Computed values

Compound & System & Method & Remark & Result \\
\hline
InP (F-43m) with Pb on 1.56% of the In sites (3.1×10²⁰ cm⁻³) & periodic array of neutral dopants, at the undoped r2SCAN+rVV10 lattice, site symmetry -43m & DFT (r2SCAN) & not checked against measurements & average bond length around Pb 2.697 Å; Pb displacement from the substitutional site 0.00 Å; magnetic moment per dopant atom 0.92 μB; average distance from the original host atom to its nearest neighbors before substitution 2.549 Å \\
Pb-doped Si$_3$Ge (P-4m2, 6.25% of Ge sites substituted, 7.5×10²⁰ cm⁻³) & ordered alloy, neutral dopants in a periodic supercell, undoped r2SCAN lattice parameters, -42m site symmetry & DFT (r2SCAN) & not checked against measurements & average bond length around Pb 2.575 Å; Pb displacement from the substitutional site 0.00 Å; average distance from the original host atom to its nearest neighbors before substitution 2.396 Å \\